Simulation summary

Formula & System & Functional & Remark & Spin population summed over all Na atoms [electrons] & Spin population summed over all O atoms [electrons] & Spin population summed over all Zn atoms [electrons] \\
\hline
ZnO & complex formed by a vacant O site and Na at the Zn position, 0 charge state, S = 1/2, symmetry close to Cs & HSE06 & this charge is never the stable one & 0.09 & 0.32 & 0.59 \\